Computed values

formula & space group & functional & calculated band gap [eV] \\
\hline
Ga₁₁Se₁₆ (gallium selenide) & No. 115 & r²SCAN & 0.00 \\